DFT results

* NiPt₂Fe [P4/mmm, no. 123], -1.5% [001] uniaxial strain: HSEsol DOS within ~0.2 eV of E_F 0.289 states/eV per atom, spin polarization around the Fermi energy -45.25 %, maximum local spin moment 3.729 Bohr magnetons, energy relative to the unstrained structure 2.035 meV per atom, longitudinal stress in uniaxial tension (+) or compression (−) -2.998 GPa
* MoZrSiGe [Pmm2, no. 25]: r2SCAN DOS within ~0.2 eV of E_F 0.685 states/eV per atom
* AgLaMgCa [F4̄3m, no. 216]: r2SCAN DOS within ~0.2 eV of E_F 0.776 states/eV per atom, mean magnitude of the group velocity on the Fermi surface 3.709 10⁵ m/s, Drude plasma energy ħω_p averaged over directions 3.153 eV, bulk resistivity × MFP, directional mean 22.37 10⁻¹⁶ Ω m²
* NbPt2S2Se4 [P3m1]: optB88-vdW DOS within ~0.2 eV of E_F 0.314 states/eV per atom
* Ti2SiC [P4/mmm], +1% uniaxial strain along [100], other dimensions held: PBEsol DOS within ~0.2 eV of E_F 0.217 states/eV per atom, mean magnitude of the group velocity on the Fermi surface 3.221 10⁵ m/s, energy relative to the unstrained structure 1.138 meV per atom, longitudinal stress in uniaxial tension (+) or compression (−) 2.812 GPa
* Ga₂ZrLuLa [I4̄m2, no. 119]: r2SCAN+SOC DOS within ~0.2 eV of E_F 0.983 states/eV per atom
* VNb₂Ta₂N₅ [P6̄m2, no. 187]: SCAN DOS within ~0.2 eV of E_F 0.072 states/eV per atom
* WTiCAs [P6̄m2, no. 187]: LDA DOS within ~0.2 eV of E_F 0.410 states/eV per atom
* Au2Nb3 [I4/mmm], at 3 GPa: rVV10 DOS within ~0.2 eV of E_F 0.968 states/eV per atom
* RuTa₃ [Fm3̄m, no. 225]: PBEsol DOS within ~0.2 eV of E_F 0.578 states/eV per atom, mean magnitude of the group velocity on the Fermi surface 5.268 10⁵ m/s, Drude plasma energy ħω_p averaged over directions 5.871 eV, bulk resistivity × MFP, directional mean 9.889 10⁻¹⁶ Ω m², relative total energy (P4/mmm phase taken as zero) 50.63 meV per atom
* PtSnS₂Te₂ [P3m1, no. 156], under biaxial strain of +2% in the (0001) plane: optB88-vdW DOS within ~0.2 eV of E_F 0.337 states/eV per atom
* AgYP [P6̄m2, no. 187]: PBEsol DOS within ~0.2 eV of E_F 0.530 states/eV per atom, mean magnitude of the group velocity on the Fermi surface 4.417 10⁵ m/s, G_VRH 46.54 GPa, Young's modulus (Voigt–Reuss–Hill average) 121.4 GPa, c11 186.3 GPa, c12 120.8 GPa
* Hf3AuAl3Si2 [P-62m]: HISS DOS within ~0.2 eV of E_F 0.375 states/eV per atom
* cubic TaC, under biaxial strain of -1.5% in the (110) plane: PBEsol DOS within ~0.2 eV of E_F 0.302 states/eV per atom, mean magnitude of the group velocity on the Fermi surface 9.666 10⁵ m/s, energy relative to the unstrained structure 10.43 meV per atom, ⟨σ_∥⟩ (tension positive) -10.76 GPa
* TaNbC [P31m]: PBEsol DOS within ~0.2 eV of E_F 0.390 states/eV per atom, G_VRH 140.9 GPa, Young's modulus (Voigt–Reuss–Hill average) 360.3 GPa, c11 454.2 GPa, c12 183.2 GPa, c13 172.2 GPa
* Cu₂Ni [I4/mmm, no. 139]: HSE06 DOS within ~0.2 eV of E_F 0.392 states/eV per atom, mean magnitude of the group velocity on the Fermi surface 7.511 10⁵ m/s
* Rh₂BaSb₂ [I4/mmm, no. 139]: HISS DOS within ~0.2 eV of E_F 0.384 states/eV per atom, G_VRH 39.47 GPa, Young's modulus (Voigt–Reuss–Hill average) 100.1 GPa, c11 139.0 GPa, c12 57.97 GPa, c13 51.80 GPa
* gamma-CuTi [P4/nmm, no. 129], under biaxial strain of -1.5% in the (110) plane: r2SCAN DOS within ~0.2 eV of E_F 0.556 states/eV per atom, mean magnitude of the group velocity on the Fermi surface 4.038 10⁵ m/s, energy relative to the unstrained structure 5.728 meV per atom, ⟨σ_∥⟩ (tension positive) -4.646 GPa
* Cu₃CdPd₂ [P4/mmm, no. 123]: HSE06 DOS within ~0.2 eV of E_F 0.230 states/eV per atom
* Hf₄SiC₂P [P6̄m2, no. 187]: SCAN DOS within ~0.2 eV of E_F 0.298 states/eV per atom
* Al₂MoTi [Imm2, no. 44]: HSE06 DOS within ~0.2 eV of E_F 0.426 states/eV per atom, mean magnitude of the group velocity on the Fermi surface 3.814 10⁵ m/s
* GaCuPdIr [F4̄3m, no. 216]: AM05 DOS within ~0.2 eV of E_F 0.366 states/eV per atom, mean magnitude of the group velocity on the Fermi surface 5.458 10⁵ m/s
* Mg₄Co₂Fe [I4/mmm, no. 139], in the FeCo₂Al₄ lattice: PBEsol DOS within ~0.2 eV of E_F 0.988 states/eV per atom, spin polarization around the Fermi energy -74.62 %, maximum local spin moment 1.659 Bohr magnetons
* Bi₂Pt₂Pd [R3̄m, no. 166], under biaxial strain of +1% in the (0001) plane: PBEsol DOS within ~0.2 eV of E_F 0.439 states/eV per atom, energy relative to the unstrained structure 2.150 meV per atom, ⟨σ_∥⟩ (tension positive) 1.579 GPa
* Ga₂Co [P4/mmm, no. 123], +2% biaxial strain in (110), no Poisson relaxation: r2SCAN DOS within ~0.2 eV of E_F 0.527 states/eV per atom, mean magnitude of the group velocity on the Fermi surface 5.344 10⁵ m/s, Drude plasma energy ħω_p averaged over directions 5.720 eV, bulk resistivity × MFP, directional mean 9.740 10⁻¹⁶ Ω m², energy relative to the unstrained structure 11.70 meV per atom, ⟨σ_∥⟩ (tension positive) 6.064 GPa
* Sn₂S₃ [C2/m, no. 12]: r2SCAN+rVV10+SOC DOS within ~0.2 eV of E_F 0.236 states/eV per atom
* Ir₂Sc₃YMg₄ [Amm2, no. 38], under biaxial strain of -2.25% in the (010) plane: vdW-DF-cx DOS within ~0.2 eV of E_F 0.529 states/eV per atom, energy relative to the unstrained structure 5.544 meV per atom, ⟨σ_∥⟩ (tension positive) -1.987 GPa
* MoHfSi₂C₄ [P3m1, no. 156], under biaxial strain of -1% in the (0001) plane: SOGGA11 (remark: doubtful: the average over energy may be far from the value at the Fermi level itself, and can even change the other way) DOS within ~0.2 eV of E_F 0.364 states/eV per atom
* AlTa [P4/nmm, no. 129], in the WAl lattice: OFR2 DOS within ~0.2 eV of E_F 0.731 states/eV per atom, mean magnitude of the group velocity on the Fermi surface 4.584 10⁵ m/s
* Ni₃Sr₂P₄ [P4̄m2, no. 115], in the Ca₂Ni₃P₄ lattice: HSE06 DOS within ~0.2 eV of E_F 0.339 states/eV per atom
* AlPt₅ [P4/mmm, no. 123]: LDA DOS within ~0.2 eV of E_F 1.113 states/eV per atom
* SnCu₂MgS₄ [P4̄2m, no. 111], in the MgCu₂SnSe₄ lattice: PBEsol DOS within ~0.2 eV of E_F 0.219 states/eV per atom